Ta in Im-3m
functional: DFT (PBE)
electronic density of states near the Fermi level (within about 0.2 eV): 1.353 states/eV per atom
mean Fermi speed: 5.849 10⁵ m/s

TaN in P-62m
functional: WC
remark: doubtful
electronic density of states near the Fermi level (within about 0.2 eV): 0.096 states/eV per atom